1. H_O in a-InGaO (In:Ga = 1:2), averaged across sites, E_F at the CBM, relative to half the O2 and half the H2 energies: DD-PBE0 (remark: a learned potential made the glass; not checked against measurements; some of its traps are shallow in r2SCAN, and may ionise in a larger cell) formation energy in charge state -1 4.14 eV
2. the reaction Mo(cyclo[C(CHCH3)CHCHCHCHCH])* → Mo* + cyclo[C(CHCH3)CHCHCHCHCH]* on Mo(110): harmonic transition-state theory on RPBE//rev-vdW-DF2 (remark: close to its periodic image, so may depend on the cell's size) log10 k_f(200 °C) in s⁻¹ 8.0, log10 k_f(300 °C) in s⁻¹ 8.9, log10 k_f(400 °C) in s⁻¹ 9.6, log10 of the reverse reaction rate per site in s⁻¹ at unit coverages and 300 °C 6.1
3. B-Nb2O5 (C2/c), interstitial C: r²SCAN with HSE06 band edges + a polaron self-interaction correction (remark: a lower state may be missing; such peaks were too low in GaN) E_em (radiative h⁺ capture, initial charge +3) 2.38 eV
4. intermediate of the gas-phase ligand exchange Ni(tmeda)Cl2 + AlH3 → NiH(tmeda)Cl + AlH2Cl, triplet, with both the old and the new bonds; tmeda: tetramethylethylenediamine: r²SCAN-D4//ωB97X-D3(BJ) (remark: not checked against measurements) enthalpy change from the free reactants at 298 K -147.9 kJ mol⁻¹
5. Si (Fd-3m, cubic), under (110)[1-10] shear, all other stress components relaxed: r2SCAN τ_true(γ = 1.4%) 0.75 GPa, τ_true(γ = 3.5%) 1.87 GPa, τ_true(γ = 7%) 3.69 GPa, τ_true(γ = 10.5%) 5.41 GPa, τ_true(γ = 14%) 6.88 GPa, τ_true(γ = 17.5%) 8.08 GPa
6. interfacial Ta at coincident Ru(0001)/low-quartz SiO2(0001) (O-terminated), solute occupying the most open Ru site, one per 0.82 nm², surface cells matched 13:4, rotated by 13.9°, SiO2 strained -0.9% and -0.9%: r2SCAN (remark: not checked against measurements; an idealized interface, with no sites tried inside the SiO2; a lower, rearranged form isn't counted) dopant or impurity segregation energy, bulk Ru substitutional site as zero (negative if trapped) -2.20 eV
7. InGaZnO4 in the amorphous phase, O atom (bonded to 1 In, 1 Ga and 2 Zn; 3.14 Å from the defect) at an O vacancy (charge +2; the missing O was bonded to 1 In and 3 Zn; nearest metals Zn at 2.0 Å, Zn at 2.1 Å, In at 2.3 Å, Zn at 2.6 Å and In at 3.2 Å): LAK on r²SCAN geometries (remark: such values missed their lab check; a learned potential made the glass) ¹⁷O quadrupole coupling constant (C_Q) -2.15 MHz
8. amorphous Al2O3 with 7.2 OH/nm², full inhibitor layer of 1-hexyne (bound by BuCCH + H* → C6H11*), in-plane cell area 1.11 nm², areal density of 3.6 molecules/nm²: r²SCAN+rVV10 (remark: one patch of a glass that a learned potential made; sensitive to the site; the slab has a lower form; this layer may not form) slab highest occupied molecular orbital (HOMO) energy, E − E_vac -4.96 eV, slab CBM vs. vacuum -2.23 eV